With DFT (PBEsol), we obtain for rhombohedral Sn3PbS8 (space group R-3) (remark: doubtful: the cell and its end members may not have kept one structure) an enthalpy of mixing ΔH_mix from the Pa-3 end members PbS2 and SnS2 of -0.959 meV/atom.